| Compound | Space group | Theory | Result |
|---|---|---|---|
| Ca₂LaCu₂Zn₂Si₄ | #71 | r²SCAN | nearest neighbours (Cu–Si) 2.31 Å; nearest neighbours (Zn–Si) 2.54 Å; nearest neighbours (Ca–Si) 3.13 Å; nearest neighbours (La–Cu) 3.14 Å |
| TmInSnBr₆ (thulium indium tin bromide) | #149 | r2SCAN+rVV10 | nearest neighbours (Tm–Br) 2.76 Å; nearest neighbours (Sn–Br) 2.96 Å; nearest neighbours (In–Br) 3.24 Å |
| Gd-Pt compound Gd₃Pt₄ | #148 | r²SCAN | nearest neighbours (Gd–Pt) 2.86 Å; nearest neighbours (Pt–Pt) 2.86 Å |
| Ni₉Al₂As (nickel aluminum arsenide) | #123 | r²SCAN | nearest neighbours (Ni–Al) 2.48 Å; nearest neighbours (Ni–As) 2.49 Å; nearest neighbours (Ni–Ni) 2.49 Å |
| Rb₃GdSi₂O₇ | #194 | r²SCAN | nearest neighbours (Si–O) 1.63 Å; nearest neighbours (Gd–O) 2.31 Å; nearest neighbours (Rb–O) 2.87 Å |
| AgInMo2O8 | C2 | r²SCAN | nearest neighbours (Mo–O) 1.74 Å; nearest neighbours (In–O) 2.06 Å; nearest neighbours (Ag–O) 2.17 Å |
| Ba₂Pt₆AlP (barium platinum aluminum phosphide) | #166 | r²SCAN | nearest neighbours (Pt–P) 2.37 Å; nearest neighbours (Pt–Al) 2.53 Å; nearest neighbours (Ba–Pt) 3.35 Å |
| C11H12Cl3NO3 | P-1 | r2SCAN+rVV10 | nearest neighbours (H–O) 0.99 Å; nearest neighbours (H–N) 1.03 Å; nearest neighbours (C–H) 1.08 Å; nearest neighbours (C–O) 1.23 Å; nearest neighbours (C–C) 1.39 Å; nearest neighbours (C–Cl) 1.77 Å |
| Rb₂CuP (rubidium copper phosphide) | #63 | r2SCAN+rVV10 | nearest neighbours (Cu–P) 2.22 Å; nearest neighbours (Rb–Rb) 3.45 Å |
| Yb-Au-Ga-Al compound YbAuGaAl₂ | #107 | r²SCAN | nearest neighbours (Au–Ga) 2.53 Å; nearest neighbours (Au–Al) 2.57 Å; nearest neighbours (Yb–Ga) 3.14 Å |
| CsBe₂Cl₅ (cesium beryllium chloride) | #5 | r2SCAN+rVV10 | nearest neighbours (Be–Cl) 1.95 Å; nearest neighbours (Cs–Cl) 3.49 Å |
| Y-Mg-Ag compound YMg₄Ag₅ | #123 | r²SCAN | nearest neighbours (Mg–Ag) 2.86 Å; nearest neighbours (Y–Ag) 3.13 Å |
| C₉H₁₁CdCl₂NO₆ | #2 | r2SCAN+rVV10 | nearest neighbours (H–O) 0.98 Å; nearest neighbours (H–C) 1.08 Å; nearest neighbours (C–O) 1.22 Å; nearest neighbours (N–C) 1.33 Å; nearest neighbours (H–Cl) 2.13 Å; nearest neighbours (N–Cd) 2.30 Å |
| Hf₃Sb (hafnium antimonide) | #82 | r²SCAN | nearest neighbours (Hf–Sb) 2.86 Å |
| Sr-Ca-Au compound Sr₃CaAu | #8 | r²SCAN | nearest neighbours (Ca–Au) 3.08 Å; nearest neighbours (Sr–Au) 3.15 Å; nearest neighbours (Sr–Sr) 3.94 Å |
| Cu₃AuS₂ (copper gold sulfide) | #166 | r²SCAN | nearest neighbours (Cu–S) 2.12 Å; nearest neighbours (Au–S) 2.30 Å |